crystal & space group & theory & calculated band-gap energy [eV] \\
\hline
Y3Cu2Au & P4/mmm & HSE & 0.00 \\